TlPdF3 (Pm-3m) | r²SCAN+rVV10 | energy of formation -1.62 eV per atom
Sc2MnRuCo4C2 (I4/mmm) | PBEsol | energy of formation -0.32 eV per atom